Calculated properties

* Sn2GeSi (space group Ama2): PET-OMat-S (machine-learned potential) (remark: without LO-TO splitting) top zone-centre optical mode 341 cm^-1
* TaVO5(100) surface (space group P4/n, No. 85), 6.8-Å-thick slab: WC E_vac − E_CBM 5.1 eV
* TlMnAsI6(11-20) surface (space group P312, No. 149), 7.3-Å-thick slab: r2SCAN E_vac − E_CBM 3.9 eV
* MgCd6HgTe8 (space group Pm, No. 6): HSE12s calculated maximum bandgap in the neighbourhood of the Fermi energy 1.407 eV, calculated occupied-unoccupied gap 1.407 eV